Cu2MnGeSe4 (I-42m)
functional: PET-OMat-S (machine-learned potential)
formation energy: -0.30 eV per atom

TlInAl2Po4 (P4/mcc)
functional: r2SCAN
formation energy: -0.32 eV per atom

tetragonal PdAu2Zn5 (#139)
functional: PBEsol
formation energy: -0.27 eV per atom

CrRh2Ge (I4/mmm)
functional: rSCAN
remark: doubtful: it includes the strain energy of another functional's geometry
formation energy: -0.43 eV per atom

Cu3Ag (I4/mmm)
functional: AM05
formation energy: 0.10 eV per atom

tetragonal ZrMnRh2 (#123)
functional: r2SCAN
formation energy: -0.78 eV per atom

Pt2Cu (Fd-3m)
functional: SCAN+rVV10
formation energy: 0.15 eV per atom

Pt5Ag3 (R-3m)
functional: HSE06
remark: doubtful: it includes the strain energy of another functional's geometry
formation energy: -0.07 eV per atom